Calculated properties

compound & symmetry & case & theory & remark & substitutional energy [eV] \\
\hline
orthorhombic W$_{13}$Cr$_3$ & #38 & Hf replacing W (Hf$_{\mathrm{W}}$) (site 2 of 7), site fraction 1/26 & HSE06 & - & 0.2 \\
TaRuCoAl & F-43m & Ir substituting for Co, 1 in 8 & HSE06 & - & -1.4 \\
cubic Y$_6$Pt$_{13}$Ga$_4$ & #229 & Ag replacing Pt (Ag$_{\mathrm{Pt}}$) (6-fold site), site fraction 1/26 & PET-MAD-S 1.6 (machine-learned potential) & - & 2.3 \\
orthorhombic TiHf$_2$NbO$_8$ & #25 & Ta replacing Hf (Ta$_{\mathrm{Hf}}$) (site 2 of 2), site fraction 1/4 & PBEsol & doubtful & 2.3 \\